When a (110)-oriented surface of WMoSi2 (P4mm) (13.4 Å film) is calculated with MS-PBEl, the E_vac − E_F is 4.37 eV.

When RuCo5Cu2 (P-6m2) is calculated with r2SCAN, the density of electronic states g(E) within roughly 0.4 eV on either side of the Fermi level is 0.766 states/eV per atom, the near-E_F spin polarization is -49.02 % and the maximum local spin moment is 1.975 μ_B.

We ran PBEsol on YNbO4 (P2/c) (remark: without LO-TO splitting) and found that its highest phonon wavenumber at q = 0 (without LO–TO splitting) is 793 cm^-1. In the lab, YNbO4 (M fergusonite (monoclinic), C2/c) shows a highest zone-centre phonon of 832 cm⁻¹ (Raman-active modes only, Raman spectroscopy).

We ran mTASK on a neutral aluminum vacancy defect (site 3 of 5) in Ga3Al5P4As4 (R3m) (48-atom cell) and found that its total magnetization of the cell is 2.975 μ_B and its maximum local spin moment is 0.347 μ_B.

When arsenic at the niobium position (8-fold site) in gamma-pentaniobium trisilicide (1 in 20) is calculated with r2SCAN, the substitution energy is 2.70 eV.

We ran SevenNet-0 (machine-learned potential) on Ti3WCo2 (P4/mmm) and found that its V/N is 14.2 Å³/atom.

When a (010)-oriented surface of VRh5 (Cmmm) (11.2 Å film) is calculated with r²SCAN+SOC (remark: doubtful: it includes the strain energy of another functional's geometry), the surface energy σ is 2.34 J m⁻².

When BaCaZnTe3 (Cmcm) is calculated with HSE06, the a-axis length is 4.524 Å, the lattice parameter b is 15.07 Å and the c is 11.88 Å.

When a neutral oxygen vacancy defect (site 4 of 6) in Rb3VCO8 (Cm) (26-atom cell) is calculated with LAK, the theoretical maximum bandgap in the neighbourhood of the Fermi energy is 1.801 eV and the theoretical energy of the lowest unoccupied state relative to the highest occupied state is 1.801 eV.

We ran r2SCAN on neutral interstitial silicon in Pt7ZnSi2 (I4/mmm) (30-atom cell) and found that its density of electronic states g(E) within roughly 0.4 eV on either side of the Fermi level is 0.353 states/eV per atom.

We ran HISS+SOC on LaInPo2 (Amm2) and found that its theoretical minimum direct energy gap is 0.319 eV.

We ran AM05 on a (11-20)-oriented surface of La2Pt3PdSn2 (P3m1) (6.9 Å film) and found that its E_vac − E_F is 3.24 eV.

We ran r²SCAN+SOC on the (100) surface of YbCu2Si2 (I4/mmm) (3.9 Å film) (remark: doubtful: it includes the strain energy of another functional's geometry) and found that its surface energy σ is 1.57 J m⁻².

We ran PBEsol on the (100) surface of Mn2CrGeN (I4/mcm) (5.2 Å film) and found that its density of electronic states g(E) within roughly 0.2 eV on either side of the Fermi level is 0.872 states/eV per atom, its near-E_F spin polarization is 44.31 % and its maximum local spin moment is 2.598 μ_B.

We ran r2SCAN on cadmium at the tungsten position in triclinic copper tungstate (1 in 4) (remark: not the ground state) and found that its total magnetization of the cell is 2.001 μ_B and its maximum local spin moment is 0.980 μ_B.

When a neutral Ca vacancy in CaRhGeSi2 (I4mm) (25-atom cell) is calculated with PBEsol+DMFT, the largest persistent d-electron local moment in the paramagnet is 0.046 μ_B and the maximum short-time (τ = 0) d-shell moment is 1.113 μ_B.